DFT results

Compound  Space group  Case  Functional  Result
K$_3$Sb$_2$  No. 127  -  DFT (r2SCAN)  net magnetic moment μ 0.1 μB/atom
CsPbAlTe$_3$  No. 63  -  DFT (r2SCAN)  density 5.19 g/cm^3; signed distance to the hull of all other phases (positive above) 35 meV per atom; E$_{coh}$ per atom 3.13 eV atom⁻¹
K$_3$Nb$_5$O$_{10}$  No. 5  -  DFT (r2SCAN)  volume per atom 14 Å3/atom
Li$_6$MgPb$_2$  No. 156  spin polarization neglected  DFT (r2SCAN)  B$_0$ 28 GPa
NaMnTiF6  P321  -  DFT (r2SCAN)  theoretical lowest direct bandgap 0.91 eV
TaNbW2Co3  P6/mmm  -  DFT (r2SCAN)  volume per atom 14 Å3/atom
Rb$_4$OI$_2$  No. 139  -  DFT (r2SCAN)  density 3.60 g/cm^3; signed distance to the hull of all other phases (positive above) -6 meV per atom; E$_{coh}$ per atom 2.67 eV atom⁻¹
Sr$_3$La$_2$I$_{12}$  No. 175  -  r2SCAN+rVV10  formation energy from the elements -1.8 eV atom⁻¹
FeIrO$_4$  No. 65  -  DFT (r2SCAN)  density 8.24 g/cm^3; E$_{coh}$ per atom 5.05 eV atom⁻¹; DOS at the Fermi level 0.153 per eV per atom
Cs5AuSn4  P-4m2  -  DFT (r2SCAN)  net magnetic moment μ 0.0 μB/atom
gallium vanadate  No. 109  -  r2SCAN+rVV10  net magnetic moment μ 0.0 μB/atom
calcium bismuth tantalate  No. 42  -  DFT (r2SCAN)  density 8.29 g/cm^3; signed distance to the hull of all other phases (positive above) 34 meV per atom; E$_{coh}$ per atom 6.01 eV atom⁻¹